Computed values

| Compound | Symmetry | Case | Functional | Density of electronic states g(E) within roughly 0.2 eV on either side of the Fermi level [states/eV per atom] |
|---|---|---|---|---|
| NiAgIn | P3m1, no. 156 | (11$\bar{2}$0) facet, 8.9-Å-thick slab | PBEsol | 0.517 |